DFT results

Calculations on Si–B–C–N glass (29 at.% Si, 26 at.% B, 21 at.% C and 24 at.% N, 2.525 g/cc) with r²SCAN with HSE06's shift (remark: a learned potential made the glass; this method failed a lab check: refractive index) yield a n(633 nm) of 2.755.
Calculations on N-C-Si-H glass (30 at.% C, 30 at.% Si and 9 at.% H, balance N, 2.848 g/cc) with r²SCAN+rVV10 (remark: a learned potential made the glass) yield an E of 264 GPa, an average coordination number of 3.47, an average bond length of 1.706 Å, a formation energy E_f of -0.406 eV per atom and a P of 2.1 GPa.